1. (101)-oriented alpha-cristobalite SiO2 with 4.9 Q3 Si-OH surface sites per nm², band of the O-H stretch of weakly hydrogen-bonded OH bonded to Si (the higher in wavenumber of 2 such; 2 modes per cell) at the reacting site before the step O-SiMe3* + SiCl4 → O-SiCl3* + SiMe3Cl (earlier: SiMe3(NMe2) binds at O-H and loses NMe2 as HNMe2), 1.6 nm² cell: DFT (PBEsol) (remark: not checked against measurements) infrared intensity (per cell, field normal to the surface) 0.4 km/mol